Simulation summary

| Compound | Symmetry | Case | Theory | Average electron effective mass [mₑ] |
|---|---|---|---|---|
| cubic BAs | - | +2% isotropic strain within the (001) plane | GFN1-xTB (tight binding) | 0.38 |
| InI | Cmcm | at 2 GPa | GLLB-SC | 0.19 |
| cubic BaCl2 | - | 4 GPa | GGA-PBEsol | 0.83 |
| zinc-blende AlP | F-43m | - | DFT-LDA | 0.31 |